{"formula": "La1 Rb2 Se4 Y1", "sg": "P2/m, monoclinic", "xc": "r2SCAN+rVV10", "electron effective mass for density of states calculations [m₀]": 0.97, "effective DOS Nc (T = 300 K) [cm⁻³]": 2.4e+19, "energy difference between the first and second conduction bands [eV]": 0.05, "mh* [m₀]": 0.91, "effective hole mass for density of states calculations [m₀]": 1.4, "NV (300 K) [cm⁻³]": 4.1e+19}
{"formula": "Am1 Cs4 F10", "sg": "C2/m, monoclinic", "xc": "r²SCAN", "electron effective mass for density of states calculations [m₀]": 16, "effective DOS Nc (T = 300 K) [cm⁻³]": 1.7e+21, "gap to the next-higher conduction band in the same spin channel [eV]": 0.00, "absolute energy difference between the majority- and minority-spin conduction band edges [eV]": 1.40, "mh* [m₀]": 35, "effective hole mass for density of states calculations [m₀]": 12}
{"formula": "K2 Se2 Te1", "sg": "Cmc21, orthorhombic", "xc": "r2SCAN+rVV10", "electron effective mass for density of states calculations [m₀]": 1.3, "effective DOS Nc (T = 300 K) [cm⁻³]": 3.6e+19, "energy difference between the first and second conduction bands [eV]": 0.18, "mh* [m₀]": 0.70, "effective hole mass for density of states calculations [m₀]": 1.1, "NV (300 K) [cm⁻³]": 3e+19}
{"formula": "RbHoCdBr6", "sg": "P-31c", "xc": "r2SCAN+rVV10", "electron effective mass for density of states calculations [m₀]": 0.95, "effective DOS Nc (T = 300 K) [cm⁻³]": 2.3e+19, "energy difference between the first and second conduction bands [eV]": 0.00, "mh* [m₀]": 6.6, "effective hole mass for density of states calculations [m₀]": 9.1, "NV (300 K) [cm⁻³]": 6.9e+20}
{"formula": "C24H10F10Hg", "sg": "P-1, triclinic", "xc": "r2SCAN+rVV10", "electron effective mass for density of states calculations [m₀]": 5.4, "effective DOS Nc (T = 300 K) [cm⁻³]": 3.1e+20, "energy difference between the first and second conduction bands [eV]": 0.33, "effective hole mass for density of states calculations [m₀]": 16, "NV (300 K) [cm⁻³]": 1.6e+21, "energy spacing of the two uppermost valence bands [eV]": 0.37}
{"formula": "BiAlO3", "sg": "Pnma", "xc": "r²SCAN", "electron effective mass for density of states calculations [m₀]": 0.46, "effective DOS Nc (T = 300 K) [cm⁻³]": 7.8e+18, "energy difference between the first and second conduction bands [eV]": 1.66, "mh* [m₀]": 1.7, "effective hole mass for density of states calculations [m₀]": 3.8, "NV (300 K) [cm⁻³]": 1.8e+20}
{"formula": "C10H10N4O2", "sg": "C2/c, monoclinic", "xc": "r2SCAN+rVV10", "electron effective mass for density of states calculations [m₀]": 11, "effective DOS Nc (T = 300 K) [cm⁻³]": 9.4e+20, "energy difference between the first and second conduction bands [eV]": 0.00, "mh* [m₀]": 31, "effective hole mass for density of states calculations [m₀]": 21, "NV (300 K) [cm⁻³]": 2.4e+21}
{"formula": "Br4 Ga2 Sr1", "sg": "C2/m, monoclinic", "xc": "r2SCAN+rVV10", "electron effective mass for density of states calculations [m₀]": 1.7, "effective DOS Nc (T = 300 K) [cm⁻³]": 5.6e+19, "energy difference between the first and second conduction bands [eV]": 0.45, "mh* [m₀]": 1.9, "effective hole mass for density of states calculations [m₀]": 2.9, "NV (300 K) [cm⁻³]": 1.2e+20}
{"formula": "CdZnO2", "sg": "P3m1", "xc": "r²SCAN", "electron effective mass for density of states calculations [m₀]": 0.13, "effective DOS Nc (T = 300 K) [cm⁻³]": 1.2e+18, "mh* [m₀]": 1.3, "effective hole mass for density of states calculations [m₀]": 3.2, "NV (300 K) [cm⁻³]": 1.5e+20, "energy spacing of the two uppermost valence bands [eV]": 0.00}
{"formula": "CsLiTiSe3", "sg": "Cmcm", "xc": "r2SCAN+rVV10", "electron effective mass for density of states calculations [m₀]": 1.4, "effective DOS Nc (T = 300 K) [cm⁻³]": 4.1e+19, "energy difference between the first and second conduction bands [eV]": 0.64, "mh* [m₀]": 0.80, "effective hole mass for density of states calculations [m₀]": 2.3, "NV (300 K) [cm⁻³]": 8.6e+19}
{"formula": "Bi2 Pb3 Po2 S4", "sg": "R-3m, rhombohedral", "xc": "r2SCAN+rVV10", "electron effective mass for density of states calculations [m₀]": 0.11, "effective DOS Nc (T = 300 K) [cm⁻³]": 9.1e+17, "energy difference between the first and second conduction bands [eV]": 0.74, "mh* [m₀]": 0.18, "effective hole mass for density of states calculations [m₀]": 0.16, "NV (300 K) [cm⁻³]": 1.7e+18}
{"formula": "C19H14N2", "sg": "P-1, triclinic", "xc": "r2SCAN+rVV10", "electron effective mass for density of states calculations [m₀]": 4.6, "effective DOS Nc (T = 300 K) [cm⁻³]": 2.5e+20, "energy difference between the first and second conduction bands [eV]": 0.04, "mh* [m₀]": 4.9, "effective hole mass for density of states calculations [m₀]": 6.7, "NV (300 K) [cm⁻³]": 4.3e+20}